First-principles data

| Compound | System | Functional | Remark | Infrared intensity (per cell, field normal to the surface) [km/mol] |
|---|---|---|---|---|
| Si(111) covered with hydrogen except at the reacting site | band of the Si-H stretch of SiH bonded to two Cl and Si (one mode per cell) at the reacting site after the step SiH2Cl2(g) → SiHCl2* + H* (at two neighbouring top atoms (bare Si and bare Si)), 1.2 nm² cell | r2SCAN+rVV10 | not checked against measurements; this method's intensities are noisy on Si and Ge, and weak ones by twofold or more; the product may have lower forms | 3.2 |